Simulation summary

Within DD-RSH-CAM, Bi_{Hf} in orthorhombic ordered Hf0.5Zr0.5O2 (space group Cmmm) is found to have a minimum Bi–O interatomic distance in charge state +1 of 2.07 angstrom, a Δr(Bi) from the lattice site, q = +1 of 0.00 angstrom, a minimum Bi–O interatomic distance in charge state -1 of 2.26 angstrom and a Δr(Bi) from the lattice site, q = -1 of 0.00 angstrom.
the Σ99 (7 7 10)[1-10] symmetric tilt grain boundary in bcc Mo was studied in PBEsol (remark: not checked against measurements), where its work of separation into two free surfaces equals 4.86 J m-2.
An O atom (neighbours Zn at 1.98 Å (which has 4 O), Zn at 1.99 Å (5 O), In at 2.04 Å (4 O), Zn at 2.18 Å (4 O); 3.21 Å from the defect) at an O vacancy (charge +2; the missing O was bonded to 2 In and 1 Ga; nearest metals Ga at 1.9 Å, In at 2.4 Å, In at 2.6 Å, Ga at 3.5 Å and Ga at 3.5 Å) in a-InGaZnO4 cooled at a rate of 270 × 10¹² K/s was studied in LAK with a full core hole on r²SCAN geometries (remark: such values missed their lab check; a learned potential made the glass), where its oxygen K-edge absorption threshold shift ΔE relative to the same atom in the absence of the defect equals -1.06 eV and its O K-edge absorption centroid shift relative to the same atom without the defect equals -0.05 eV.
Within HSE06 (relaxed in HSE06), an interstitial O2 molecule in amorphous In-Ga-Zn oxide (In:Ga:Zn = 4:1:1) (at a site beside a void where it rests at charge 0 as a triplet O2 molecule, with O bonded to no metal, and O bonded to In at 2.59 Å) (remark: a learned potential made the glass; not checked against measurements, and a related check on crystals missed; one site in one model) is found to have a charge-state transition level (2-/0) under the CBM of 0.50 eV, a charge-state transition level (1-/0) under the CBM of 0.78 eV and a charge-state transition level (2-/1-) under the CBM of 0.23 eV.
Within PBE0-D3(BJ)//ωB97X-D3(BJ), the gas-phase reaction CH3CH2SH + Si(CH3)(OSiH3)3 → CH4 + Si(OSiH3)3(SCH2CH3) (second reactant: a molecular model of a methyl; surface modeled: a low-k organosilicate) (remark: not checked against measurements) is found to have a ΔH_rxn at 298 K of -55.7 kJ/mol.
A Zn atom (bonded to 4 O; to 5 O without the defect; 3.66 Å from the defect) at an O vacancy holding two H (charge +2; as one H on metal and a hydroxyl; the missing O was bonded to 1 In and 3 Zn; nearest metals Zn at 1.8 Å, In at 2.0 Å, Zn at 2.4 Å, Zn at 2.4 Å and In at 3.6 Å) in amorphous In-Ga-Zn oxide (In:Ga:Zn = 5:1:6) was studied in HSE06 on r²SCAN geometries (remark: such values missed their lab check; a learned potential made the glass; includes a lasting rearrangement of the glass), where its nuclear quadrupole coupling constant C_Q of ⁶⁷Zn equals -18.3 MHz.
Within transition-state theory on rev-vdW-DF2//r²SCAN+rVV10, the reaction Cl* + H* → HCl(g) (recombinative desorption; both atoms leave one Ge atom) with both atoms from the first of two neighbouring top atoms that aren't dimerised (GeH-Cl and GeH-H) on otherwise hydrogen-covered germanium (001)-(2×1) surface (2.56 nm² cell) (remark: r2SCAN+rVV10 missed its lab check on barriers) is found to have a log10(k/s⁻¹) at 300 °C of -0.2, a log10(k/s⁻¹) at 400 °C of 1.9 and a log10(k/s⁻¹) at 500 °C of 3.4.
the intermediate in the aqueous cleavage of the Si-C bond of Si(OH)3-CH2SiH3 (a cluster model of SiC or SiCO) by OH⁻ (4 further explicit waters, etchant at 1 mol/L, associative path; at this point: adduct) was studied in B3LYP-D4/C-PCM, where its interatomic distance r(Si-C) for the bond to the departing group equals 1.893 angstrom.
Within HSE06 (partly with r²SCAN force constants) + T-matrix and Boltzmann transport, Co_{B} in cubic boron arsenide (space group F-43m) (charge -1, 3 unpaired electrons, no free-carrier scattering, 1e20 defects/cm³) (remark: the same calculation in r2SCAN missed its lab check on dopants that give free carriers; leaves out scattering by the defect's spin or reorientation; from a small supercell, whose images affect the defect strongly) is found to have an average defect scattering rate of 1.5 THz phonons from mass contrast alone of 0.098 ns⁻¹, an average defect scattering rate of 2 THz phonons from mass contrast alone of 0.35 ns⁻¹, an average defect scattering rate of 3 THz phonons from mass contrast alone of 2.7 ns⁻¹, an average defect scattering rate of 4 THz phonons from mass contrast alone of 19 ns⁻¹, an average defect scattering rate of 6 THz phonons from mass contrast alone of 19 ns⁻¹ and an average defect scattering rate of 8 THz phonons from mass contrast alone of 8.5 ns⁻¹.
Within transition-state theory on HSE06-D3(BJ)//r²SCAN+rVV10, the reaction O-H* + MoO2Cl2 → O-MoO2Cl* + HCl at a full inhibitor layer of butylamine (bound by BuNH2 + OH* → C4H10N* + H2O; 3.6 per nm²) on amorphous Al2O3 with 7.2 OH per 100 Å² of surface (1.11 nm² cell, gas at 10 Pa) (remark: not checked against measurements; an unconfirmed saddle; one patch of a glass that a learned potential made; the slab has a lower form; with estimated vibrations) is found to have an Arrhenius activation energy of the reaction from the adsorbed state at 400 °C of 0.65 eV, a log10 of the forward rate constant from the adsorbed state (s⁻¹) at 400 °C of 8.4, a log10 of the reverse rate constant in s⁻¹ at 400 °C of 11.7 and a log10 of the reaction probability at 400 °C of -1.1.
the reaction Ru(acac)3(g) + 9 O2(g) → Ru(s) + 9 CO2(g) + 6 CO(g) + 21/2 H2(g) (acac: acetylacetonate) was studied in ωB97M(2) with measured sublimation enthalpies (remark: the same calculation in ωB97M-V missed its lab check), where its reaction enthalpy at 298 K equals -31.59 eV.
Al substituting for Co at the coincidence interface of Si-terminated CoSi2(111) with N-terminated WC-type TaN(0001) (one solute atom per 0.86 nm², matched at 7:12 surface cells, rotated by 10.9°, TaN strained by -2.2% and -2.2%) was studied in r2SCAN (remark: this method missed its lab check; an idealized interface, with no sites tried inside the TaN; a lower structure may exist; the clean interface may be only metastable; the conductor would break within itself first; the fracture surfaces are metastable), where its ΔW_sep per solute atom (Rice-Wang), solute on the CoSi2 fracture surface, negative for embrittlement equals 0.47 eV and its W_sep(segregated) − W_sep(clean) per unit area, solute on the CoSi2 fracture surface equals 0.09 J m-2.
Within B2GP-PLYP-D3(BJ)//ωB97X-D3(BJ), gaseous Sn(O)Me2 (name: dimethyloxotin) (remark: not checked against measurements) is found to have a vertical IP of 8.72 eV, an EA_adiab of 1.08 eV and an anion vertical electron detachment energy (VEDE) of 2.32 eV.
Within HSE06, Pca2₁ Hf0.5Zr0.5O2 with La on 3.12% and Ta on 3.12% of the cation sites (stress-free, one quasi-random Hf15Zr15LaTaO64 cell) (remark: not checked against measurements) is found to have an average high-frequency dielectric constant ε_∞ of 4.56.
splitting of chemisorbed HF into fluorine and hydrogen adatoms on Rh(111) pre-covered by fluorine at 13.9 atoms/nm² (1.01 nm² cell) was studied in harmonic transition-state theory on optB88-vdW//rev-vdW-DF2 (remark: the same calculation in rev-vdW-DF2 missed its lab check on clean surfaces' barriers; an adsorbed state may be short-lived; the reactant is unbound in this method, so this means little), where its log10 of the forward rate constant in s⁻¹ at 200 °C equals -10.0, its log10 of the forward rate constant in s⁻¹ at 300 °C equals -6.0 and its log10 of the forward rate constant in s⁻¹ at 400 °C equals -3.2.
Within scalar-relativistic CCSD(T), a two-atom system of uncharged O and Tc in free space (lowest electronic state found, relative to the separate atoms) (remark: not checked against measurements) is found to have an interaction energy at a separation of 1.3 Å of 0.944 eV, an interaction energy at a separation of 1.4 Å of -2.172 eV and an interaction energy at a separation of 1.5 Å of -3.626 eV.
substitutional defect Al_Hf in an unsupported 1T-HfS2 sheet one monolayer thick was studied in HSE06, where its lowest-energy charge state for a mid-gap Fermi level equals -1 e, its most positive stable charge state equals 1 e and its most negative stable charge state equals -1 e.
a single Au atom on unsupported pristine monolayer hexagonal BN at 2% equibiaxial tensile strain (at the transition state for passing through) was studied in r²SCAN+rVV10, where its deformation energy of the sheet equals 11.29 eV.
the gas-phase dissociative electron attachment e⁻ + MoCpH(CO)2 → MoCp(CO)2⁻ + H was studied in PBE0-D3(BJ)//ωB97X-D3(BJ) (remark: not checked against measurements; a ground state's spin is unsure), where its E_th (thermochemical, 0 K) equals 1.04 eV.
an O vacancy with 2 F added, near the interface between amorphous SiO2 and the amorphous InGaZnO4 beneath it (model 2) (0.5 Å into the amorphous InGaZnO4 from interface 1) was studied in HSE06 (remark: one site in one model; includes a wider rearrangement of the stack; not checked against measurements), where its energy required to remove 2 F as free atoms, with the charge staying at 0 equals 10.50 eV.
Within r2SCAN, NiSb3 (space group Im-3) (r2SCAN structure) is found to have an average carrier speed at the Fermi level of 5.17 ×10⁵ m/s.
a monolayer of GeSe isostructural with SnS (at +2% strain along the armchair axis with the other axis held, in a form with the polar displacement turned along the zigzag axis, on the polar form's lattice) was studied in LDA (remark: not checked against measurements), where its energy relative to the polar phase equals 44.40 meV per 4-atom cell.
Within HSE06, Ti-substituted Pca2₁ Hf0.5Zr0.5O2, 9.38% of cation sites (stress-free, one quasi-random Zr15Hf14Ti3O64 cell) (remark: not checked against measurements) is found to have a calculated E_g (counting any defect levels) of 4.8 eV.
gaseous IrF(CO)2 (name: dicarbonylfluoroiridium) was studied in ωB97M-V without VV10//ωB97X-D3(BJ) (remark: not checked against measurements), where its orientationally averaged static electronic polarizability equals 9.43 Å^3.
Within ωB97M-V//r²SCAN+rVV10, the reaction Hf* + 4 F* + HCOOH(g) → HfF3(HCOO)(g) + HF(g) at the added Hf atom (originally bonded to 6 F) on HfF4(100) with one added HfF4 unit (1.52 nm² cell) (remark: r2SCAN+rVV10 missed its lab check on which materials etch) is found to have an overall reaction energy per atom removed of 2.32 eV.
(Sc, Nb) co-doped monoclinic Hf0.5Zr0.5O2 (P21/c) with 12.5% Sc and 12.5% Nb on the cation sites (stress-free, one quasi-random Hf12Zr12Sc4Nb4O64 cell) was studied in PBEsol (remark: not checked against measurements), where its energy relative to the polar o-phase (Pca2_1) equals -56.9 meV per formula unit.
Within ωB97M-V/SMD//B3LYP-D4, the first transition state in the aqueous oxidation of the Ga-Sb bond of GaCl2(H2O)-SbH2 (a cluster model of GaSb) by H2O2 (3 further explicit waters, etchant at 1 mol/L, multistep oxidation; at this point: Sb-O forms, O-O breaks and 4 H transfers) (remark: probably too high, as this functional overestimates saddles with a long O-O bond) is found to have a Wiberg bond index of the Ga–Sb bond to the leaving group of 0.92, a net atomic charge of the gallium centre from intrinsic atomic orbitals of 0.67 e and a q_IAO(leaving Sb) of 0.37 e.
Within PBE0-D3(BJ)//ωB97X-D3(BJ), gas-phase negative ion formation via e⁻ + TeO(OH)2 → Te(OH)2⁻ + O (remark: not checked against measurements) is found to have an E_th (thermochemical, 0 K) of 3.01 eV.
Within r2SCAN, Mo on W's site in WC (space group P-6m2) (remark: not checked against measurements) is found to have a dissolution energy of Mo with elemental bulk Mo and W as reference states of 0.04 eV.
Within B3LYP-D4/C-PCM with 12 explicit outer waters, [Hf(C2F3O2)(OH)3(H2O)3](aq) (capped octahedral, singlet, ligand bound by 1 carboxyl O; ligand, in any protonation state: trifluoroacetate) is found to have a Hf–O(ligand carboxyl) bond distance (mean) of 2.264 angstrom, a ⟨r(Hf–O_OH)⟩ of 2.067 angstrom, a mean hafnium–oxygen distance for inner-sphere water ligands of 2.294 angstrom, a number of hydrogen bonds donated to outer-sphere water molecules of 7 and a count of accepted hydrogen bonds from outer-sphere water of 5.
F dopant on the N sublattice at the (10-10)-plane 180° domain wall in wurtzite GaN (the zigzag inversion boundary IDB*, charge +2, one defect per 99 Å² of wall) was studied in PBEsol on r²SCAN+rVV10 geometries (remark: not checked against measurements; uncorrected for its images' field, which can attract the wall), where its defect–wall interaction energy, with attraction counted as positive equals 0.343 eV and its abs(ΔE) between the two domains equals 0.000 eV.
Within r²SCAN on r²SCAN+rVV10 geometries, a surface W atom (bonded to 10 W, and to N and C of the adsorbate; 0.1 Å above the adsorbate-free surface's top heavy atom) beside reacted Zr(NMe2)4 (split into C8H23N4Zr (on W) and H (on W)) on pristine W(110) (coverage 0.88 per nm²) (remark: other products may be lower) is found to have a ground-state QTAIM charge of W of 0.28 e and a Bader charge of W with the core hole (hole charge included) of -0.27 e.